hexagonal iron monogermanide(10-10) (space group P6/mmm), slab thickness = 15.8 Å | PET-OMat-S (machine-learned potential) | surface formation energy 1.2 J m⁻²